Calculated properties

With HISS+SOC, we obtain for S2 Se1 Sn1 Te1 Zr1 in Pm ((2+2) SL) a calculated electronic band gap of 0.00 eV.